r2SCAN predicts that Ta at the Σ13 (320)[001] symmetric tilt grain boundary in fcc Cu (substituting for Cu, 1.45 solute atoms per nm²) has a minimum Ta-Cu distance of 2.69 Å, a Bader partial charge on the Ta solute of 1.23 e and a dilation normal to the GB plane relative to the clean GB of 0.06 Å.